With r2SCAN+rVV10, we obtain for rhombohedral GaLi<sub>3</sub>O<sub>3</sub> [R-3, No. 148] a volume of 8.6 Å³ per atom. With r2SCAN, we obtain for the trigonal GaIn<sub>2</sub>Ni<sub>2</sub> (11-20) surface [P-3m1, No. 164] (treated as non-magnetic) a work function of 4.51 eV. Calculations on the (0001) surface of GaGeH3CO3 [P-31c] with band alignment in G0W0 (on r2SCAN's bands) yield an ionisation energy by G0W0 at the most stable face of 7.86 eV and an electron affinity by G0W0 at the most stable face of 1.13 eV. Calculations on the (010) surface of Mn2Fe3 [C2/c] with r2SCAN yield a work function of 4.05 eV.